Within GGA-PBEsol, Ce-doped polar orthorhombic ZrO2 (Pca2₁) with Ce on 12.5% of cation sites ((111) film at +2% biaxial strain, one quasi-random Zr28Ce4O64 cell, uniform polarization reversal through the tetragonal structure) (remark: not checked against measurements) is found to have a ΔE between final and initial polarization states, E_final − E_initial, with dopants kept on their original sites of -2.1 meV per formula unit and a spontaneous polarization Ps (half the switched charge along c) of 42.3 μC/cm².

Within LDA, polar orthorhombic (Pca21) Hf0.5Zr0.5O2 with Sc on 3.12% of the cation sites and P on 3.12% of the cation sites (stress-free, one quasi-random Hf15Zr15ScPO64 cell, uniform polarization reversal with the polar and spacer layers swapping roles) (remark: not checked against measurements) is found to have a ΔE between final and initial polarization states, E_final − E_initial, with dopants kept on their original sites of -3.5 meV per formula unit and a spontaneous polarization Ps (half the switched charge along c) of 50.8 μC/cm².

Within GGA-PBEsol, Pca2₁ ZrO2 with 3.12% Y on cation sites and 1.56% Cl on anion sites (stress-free, one quasi-random Zr31YO63Cl cell, uniform polarization reversal with the polar and spacer layers swapping roles) (remark: not checked against measurements) is found to have a ΔE between final and initial polarization states, E_final − E_initial, with dopants kept on their original sites of 26.2 meV per formula unit and a spontaneous polarization Ps (half the switched charge along c) of 50.4 μC/cm².

Within r²SCAN+rVV10, polar orthorhombic (Pca21) Hf0.5Zr0.5O2 with Zn on 3.12% of the cation sites and compensating vacancies on 1.56% of the O sites ((001) film at +2% biaxial strain, one quasi-random Zr16Hf15ZnO63 cell, uniform polarization reversal through the tetragonal structure) (remark: not checked against measurements; the tetragonal structure is no minimum here, so the path may pass by others) is found to have a ΔE between final and initial polarization states, E_final − E_initial, with dopants kept on their original sites of 9.2 meV per formula unit and a spontaneous polarization Ps (half the switched charge along c) of 42.1 μC/cm².

polar orthorhombic (Pca21) HfO2 with Sc on 3.12% of the cation sites and V on 3.12% of the cation sites (stress-free, one quasi-random Hf30ScVO64 cell, uniform polarization reversal with the polar and spacer layers swapping roles) was studied in LDA (remark: not checked against measurements), where its ΔE between final and initial polarization states, E_final − E_initial, with dopants kept on their original sites equals -0.5 meV per formula unit and its spontaneous polarization Ps (half the switched charge along c) equals 54.6 μC/cm².

wurtzite GaN co-doped with Zn (37.5% of cation sites) and Mo (12.5% of cation sites) (stress-free, one quasi-random Ga24Zn18Mo6N48 cell, uniform polarization reversal through the layered hexagonal structure) was studied in LDA (remark: not checked against measurements; a structure has almost no gap, so the k-mesh may be too coarse; an electronic state is unsure), where its ΔE between final and initial polarization states, E_final − E_initial, with dopants kept on their original sites equals 10.5 meV per formula unit.

Within r²SCAN, Hf0.75Zr0.25O2:Mg (Pca2₁, 3.12% cation-site substitution, 1.56% of O sites vacant for charge balance) (stress-free, one quasi-random Hf23Zr8MgO63 cell, uniform polarization reversal with the polar and spacer layers swapping roles) (remark: not checked against measurements) is found to have a ΔE between final and initial polarization states, E_final − E_initial, with dopants kept on their original sites of 18.6 meV per formula unit and a spontaneous polarization Ps (half the switched charge along c) of 48.5 μC/cm².

Within r²SCAN, ZrO2:Er (Pca2₁, 6.25% cation-site substitution, 1.56% of O sites vacant for charge balance) ((001) film at +2% biaxial strain, one quasi-random Zr30Er2O63 cell, uniform polarization reversal with the polar and spacer layers swapping roles) (remark: not checked against measurements) is found to have a ΔE between final and initial polarization states, E_final − E_initial, with dopants kept on their original sites of 7.4 meV per formula unit and a spontaneous polarization Ps (half the switched charge along c) of 37.3 μC/cm².

lanthanum- and silicon-doped Pca2_1 HfO2 with the two dopants on 12.5% and 6.25% of the cation sites respectively and 3.12% of the O sites vacant for charge compensation (stress-free, one quasi-random Hf26La4Si2O62 cell, uniform polarization reversal with the polar and spacer layers swapping roles) was studied in r²SCAN+rVV10 (remark: not checked against measurements), where its ΔE between final and initial polarization states, E_final − E_initial, with dopants kept on their original sites equals 52.3 meV per formula unit and its spontaneous polarization Ps (half the switched charge along c) equals 38.8 μC/cm².

Within GGA-PBEsol, anion-doped polar o-HfO2 with 3.12% of the anion sites occupied by N and 1.56% of the O sites vacant as charge compensation ((111) film at +2% biaxial strain, Hf32O61N2 cell, uniform polarization reversal with the polar and spacer layers swapping roles) (remark: not checked against measurements) is found to have a ΔE between final and initial polarization states, E_final − E_initial, with dopants kept on their original sites of 26.0 meV per formula unit and a spontaneous polarization Ps (half the switched charge along c) of 46.0 μC/cm².

Pca2₁ HfO2 with 12.5% Gd on cation sites and 6.25% F on anion sites (stress-free, one quasi-random Hf28Gd4O60F4 cell, uniform polarization reversal with the polar and spacer layers swapping roles) was studied in LDA (remark: not checked against measurements), where its ΔE between final and initial polarization states, E_final − E_initial, with dopants kept on their original sites equals 74.6 meV per formula unit and its spontaneous polarization Ps (half the switched charge along c) equals 51.3 μC/cm².

polar orthorhombic (Pca21) Hf0.5Zr0.5O2 with Al on 3.12% of the cation sites and P on 3.12% of the cation sites (stress-free, one quasi-random Hf15Zr15AlPO64 cell, uniform polarization reversal with the polar and spacer layers swapping roles) was studied in LDA (remark: not checked against measurements), where its ΔE between final and initial polarization states, E_final − E_initial, with dopants kept on their original sites equals -12.4 meV per formula unit and its spontaneous polarization Ps (half the switched charge along c) equals 48.0 μC/cm².

Within r²SCAN, HfO2:In (Pca2₁, 6.25% cation-site substitution, 1.56% of O sites vacant for charge balance) ((001) film at 0% biaxial strain, one quasi-random Hf30In2O63 cell, uniform polarization reversal with the polar and spacer layers swapping roles) (remark: not checked against measurements) is found to have a ΔE between final and initial polarization states, E_final − E_initial, with dopants kept on their original sites of 7.6 meV per formula unit and a spontaneous polarization Ps (half the switched charge along c) of 48.6 μC/cm².

polar orthorhombic (Pca21) ZrO2 with Nd on 6.25% of the cation sites and compensating vacancies on 1.56% of the O sites ((111) film at +2% biaxial strain, one quasi-random Zr30Nd2O63 cell, uniform polarization reversal through the tetragonal structure) was studied in GGA-PBEsol (remark: not checked against measurements; the tetragonal structure is distorted), where its ΔE between final and initial polarization states, E_final − E_initial, with dopants kept on their original sites equals 20.9 meV per formula unit and its spontaneous polarization Ps (half the switched charge along c) equals 41.8 μC/cm².

Within r²SCAN+rVV10, polar orthorhombic (Pca21) ZrO2 with uncompensated vacancies on 3.12% of the O sites ((001) film at -2% biaxial strain, Zr32O62 cell, uniform polarization reversal with the polar and spacer layers swapping roles) (remark: not checked against measurements; an electronic state is unsure) is found to have a ΔE between final and initial polarization states, E_final − E_initial, with dopants kept on their original sites of 9.5 meV per formula unit and a spontaneous polarization Ps (half the switched charge along c) of 61.4 μC/cm².

polar orthorhombic (Pca21) HfO2 with Sr on 6.25% of the cation sites and Ta on 12.5% of the cation sites (stress-free, one quasi-random Hf26Ta4Sr2O64 cell, uniform polarization reversal with the polar and spacer layers swapping roles) was studied in LDA (remark: not checked against measurements), where its ΔE between final and initial polarization states, E_final − E_initial, with dopants kept on their original sites equals 4.4 meV per formula unit and its spontaneous polarization Ps (half the switched charge along c) equals 53.5 μC/cm².

Within GGA-PBEsol, polar orthorhombic (Pca21) HfO2 with Si on 3.12% of the cation sites and Ce on 3.12% of the cation sites (stress-free, one quasi-random Hf30SiCeO64 cell, uniform polarization reversal with the polar and spacer layers swapping roles) (remark: not checked against measurements) is found to have a ΔE between final and initial polarization states, E_final − E_initial, with dopants kept on their original sites of 1.5 meV per formula unit and a spontaneous polarization Ps (half the switched charge along c) of 48.3 μC/cm².